formula & symmetry & system & method & remark & result \\
\hline
B$_2$NP & No. 122 & -3.6% biaxial strain parallel to (001), zero out-of-plane strain & GFN1-xTB (tight binding) & - & energy relative to the unstrained cell 45.31 meV/atom; mean in-plane stress, positive in tension -25.09 GPa \\
Sn$_3$AgAu$_4$ & No. 25 & +2% axial strain along [001] at fixed cross-section & PET-OMat-S (machine-learned potential) & - & energy relative to the unstrained cell 2.197 meV/atom; uniaxial stress, positive in tension 1.473 GPa \\
cubic BAs & - & uniaxial strain ∥ [001]: +1% & SCAN+rVV10 & - & energy relative to the unstrained cell 1.122 meV/atom; uniaxial stress, positive in tension 2.663 GPa \\
Cd2Mg3S2Te3 & R3m & +1% biaxial strain in the (0001) plane & PET-MAD-S 1.6 (machine-learned potential) & - & energy relative to the unstrained cell 1.355 meV/atom; mean in-plane stress, positive in tension 0.734 GPa \\
BN & No. 216 & uniaxial strain ∥ [111]: -1.5% & PBEsol & - & energy relative to the unstrained cell 4.306 meV/atom; uniaxial stress, positive in tension -15.38 GPa \\
Ga$_2$B$_4$As$_3$Sb$_3$ & No. 156 & (0001) in-plane biaxial strain of +2% & PET-OMat-S (machine-learned potential) & - & energy relative to the unstrained cell 8.963 meV/atom; mean in-plane stress, positive in tension 3.579 GPa \\
HfSnO4 & I-4m2 & +1.6% biaxial strain in the (110) plane, other dimensions held & r²SCAN & - & energy relative to the unstrained cell 7.748 meV/atom; mean in-plane stress, positive in tension 5.839 GPa \\
RbAg2AuS2 & C2/m & +0.8% biaxial strain in the (010) plane & r2SCAN+rVV10 & - & energy relative to the unstrained cell 0.285 meV/atom; mean in-plane stress, positive in tension 0.217 GPa \\
Li$_5$NBr$_2$ & No. 71 & strained +1.12% in shear between [010] and [100] & rSCAN & - & energy relative to the unstrained cell 0.167 meV/atom; shear stress 0.277 GPa \\
Al$_2$ScN$_3$ & No. 119 & uniaxial strain ∥ [100]: -1.5% & PET-OMat-S (machine-learned potential) & - & energy relative to the unstrained cell 2.132 meV/atom; uniaxial stress, positive in tension -3.829 GPa \\
In2Ga2SSe3 & Pm & -3% biaxial strain in the (001) plane, other dimensions held & r2SCAN+D3(BJ) & - & energy relative to the unstrained cell 17.15 meV/atom; mean in-plane stress, positive in tension -3.723 GPa \\
ZnCd$_3$Te$_3$S & No. 25 & uniaxial strain ∥ [001]: -1% & r²SCAN & - & energy relative to the unstrained cell 0.256 meV/atom; uniaxial stress, positive in tension -0.264 GPa \\
ordered Ge$_{0.25}$Si$_{0.75}$ & No. 59 & (001) in-plane biaxial strain of -1.5% & Tersoff (force field) & - & energy relative to the unstrained cell 4.335 meV/atom; mean in-plane stress, positive in tension -2.256 GPa \\
Be2Al2Si2P5N & P1 & -1.2% uniaxial strain along [100] & SevenNet-l3i5 (machine-learned potential) & - & energy relative to the unstrained cell 0.604 meV/atom; uniaxial stress, positive in tension -1.015 GPa \\
In$_2$Cu$_2$MgS$_5$ & No. 8 & (010) in-plane biaxial strain of +3% & r²SCAN & - & energy relative to the unstrained cell 14.25 meV/atom; mean in-plane stress, positive in tension 3.469 GPa \\
3R-MoSe$_2$ & No. 160 & uniaxial strain ∥ [0001]: -0.8% & rev-vdW-DF2 & - & energy relative to the unstrained cell 0.261 meV/atom; uniaxial stress, positive in tension -0.368 GPa \\
Ga2AlNP2 & P3m1 & +3% biaxial strain in the (0001) plane, other dimensions held & PBEsol & - & energy relative to the unstrained cell 20.21 meV/atom; mean in-plane stress, positive in tension 5.989 GPa \\
RhPt5 & C2/m & +3.6% uniaxial strain along [100], other dimensions held & SevenNet-0 (machine-learned potential) & - & energy relative to the unstrained cell 16.70 meV/atom; uniaxial stress, positive in tension 9.129 GPa \\
IrBaSiO$_6$ & No. 149 & uniaxial strain ∥ [11$\bar{2}$0]: +1% & SevenNet-l3i5 (machine-learned potential) & - & energy relative to the unstrained cell 0.555 meV/atom; uniaxial stress, positive in tension 1.267 GPa \\
GaCl & C2/m & +1.2% shear strain between [100] and [010] & rVV10 & doubtful: it relaxed to a cell whose proportions differ from the given one's by over 8% & energy relative to the unstrained cell 0.133 meV/atom; shear stress 0.130 GPa \\
MoSi2-type PdTi$_2$ & No. 139 & -4.5% biaxial strain parallel to (100), zero out-of-plane strain & PET-OMat-S (machine-learned potential) & - & energy relative to the unstrained cell 65.19 meV/atom; mean in-plane stress, positive in tension -15.97 GPa \\
TiHfMg$_2$O$_6$ & No. 146 & uniaxial strain ∥ [0001]: -0.75% & PBEsol & - & energy relative to the unstrained cell 0.425 meV/atom; uniaxial stress, positive in tension -1.685 GPa \\
Sc3CoAl3Ge2 & P-62m & +1.5% biaxial strain in the (10-10) plane & SevenNet-l3i5 (machine-learned potential) & - & energy relative to the unstrained cell 3.770 meV/atom; mean in-plane stress, positive in tension 2.334 GPa \\
Li$_2$GeSe$_2$Te & No. 44 & +3% biaxial strain parallel to (001), zero out-of-plane strain & AM05 & - & energy relative to the unstrained cell 8.111 meV/atom; mean in-plane stress, positive in tension 1.662 GPa \\